First-principles data

## B1 C1 Os1 [P-6m2], constrained to the MnBC lattice
GGA-PBE results
DOS near E_F (about ±0.2 eV): 0.688 states/eV per atom
mean carrier speed at the Fermi energy: 4.589 10⁵ m/s

## NbFe3 [Fm-3m], on the lattice of NbW3
r²SCAN results
DOS near E_F (about ±0.2 eV): 1.024 states/eV per atom
mean carrier speed at the Fermi energy: 3.146 10⁵ m/s
spin polarization ratio near the Fermi energy: -36.08 %
largest atomic spin magnetic moment: 3.084 μB